monoclinic K2RuCl6 [C2/m, No. 12] / HSE06 / theoretical band gap 1.79 eV
orthorhombic WIr3 [Pmmn, No. 59] / r2SCAN / ħω_p (intraband, unscreened) 4.40 eV / minimum Drude plasma frequency over polarization directions 4.21 eV / solar energy absorption of an opaque layer 39 % / T_vis of a 10 nm film 10 % / hyperbolic window width 0.00 eV / mean interband ε″ (800–2500 nm) 38
orthorhombic MgGa3Al2 [Cmmm, No. 65] / r2SCAN / Fermi-level DOS projected onto Ga 4s orbitals (per eV per Ga atom) 0.11 / Fermi-level DOS projected onto Ga 4p orbitals (per eV per Ga atom) 0.28 / Fermi-level DOS projected onto Al 3p orbitals (per eV per Al atom) 0.26
HfRh4Zn2In [P4/mmm] / r2SCAN / DOS(EF) (with SOC) 0.18 per eV per atom
cubic Yb2Ni21B6 [Fm-3m, No. 225] / r2SCAN / average Bader volume of Yb 12.7 Å³ / average Bader volume of Ni 10.7 Å³ / average Bader volume of B 7.3 Å³
tetragonal LaZr2Pt2 [I4/mmm, No. 139] / r2SCAN / DOS(EF) (with SOC) 0.68 per eV per atom / E_coh (SOC) 6.03 eV atom⁻¹
monoclinic Sr5Ru2N6 [C2/c, No. 15] / r2SCAN / ΔEf -0.61 eV atom⁻¹
CuNiGeS4 [Imma] / r2SCAN / electron occupation of the 4p subshell per germanium atom 2.2 / electron occupation of the 3p subshell per sulfur atom 4.6 / EF-referenced center of mass of the occupied S 3p partial DOS -3.89 eV